Simulation summary

At the optB86b-vdW on r2SCAN geometries level, dissolved Sb in TiC in Fm-3m (rich limits set by the pure elements or spontaneous vacancies, ignoring other compounds) (remark: not checked against measurements) shows an activation energy for interstitial diffusion at equilibrium under Ti-rich conditions, referenced to the most stable site of 8.71 eV and an activation energy for interstitial diffusion at equilibrium under C-rich conditions, referenced to the most stable site of 9.09 eV.
At the optB88-vdW on rev-vdW-DF2 geometries level, an ordered monolayer of the phosphonic acid C6H2F5O3P (R-PO(OH)2 → RPO3H* + H*, R = pentafluorophenyl, H* on a surface anion) on bare AlN(10-10) surface (remark: not checked against measurements; a small difference, which magnifies errors; at one density or more, protons moved, so the layer isn't quite the equation's product) shows a grafting energy per additional molecule between grafting densities of 2.59 and 3.24 nm⁻² (negative = favourable) of -8.4 eV.
According to r2SCAN meta-GGA, an O atom (bonded to 3 Ga; 3.65 Å from the defect) at an O vacancy (charge 0; the missing O was bonded to 3 Ga; nearest metals Ga at 2.1 Å, Ga at 2.1 Å, Ga at 2.3 Å, Ga at 3.0 Å and Ga at 3.2 Å) in amorphous Ga2O3 (remark: not checked against measurements; a learned potential made the glass; with the core hole its sign may differ) has an initial-state ΔBE(O 1s) vs. the O mean in the defect-free film of 0.24 eV and a defect-induced initial-state shift in the O 1s binding energy of the same atom of 0.21 eV.
According to r2SCAN on r2SCAN+rVV10 geometries, a C atom (in C10H10O3Sc; bonded to H, O and 2 C; one of 2 alike) of the adsorbed product of the step O-Sc(C5H5)2* + O3 → O-Sc(C5H5)(C5H5O3)* (earlier: ScCp3 binds at O-H and loses Cp as CpH) on α-cristobalite SiO<sub>2</sub>(101) with 4.9 Q³ silanols/nm² (surface coverage 0.61 nm⁻²) (remark: the product may have lower forms) has a Bader charge on C in the ground state of 0.39 e, a Bader charge of C with the core hole (hole charge included) of -0.59 e and an adsorbate's uptake of Bader electrons in response to core ionisation (overstates the charge transfer) of 0.09.